Task: estimate the optB88-vdW result for BiAgBa [No. 194].
Answer: min. optical phonon freq. at Γ (imag. as negative) 15.16 1/cm

Q: What does PBE+D3(BJ) give for Be2BiI [P3m1]?
A: The min. optical phonon freq. at Γ (imag. as negative) is 34.67 1/cm.

Task: estimate the DFT (PBEsol) result for BiMgLi [No. 129].
Answer: min. optical phonon freq. at Γ (imag. as negative) 46.71 1/cm

Q: What does PET-MAD-S 1.6+D3(BJ) (machine-learned potential) give for an isolated sheet of GaSe (uniaxial Δa/a0 = +1.6% at fixed transverse dimensions, with a the shortest lattice vector)?
A: The min. optical phonon freq. at Γ (imag. as negative) is 53.20 1/cm.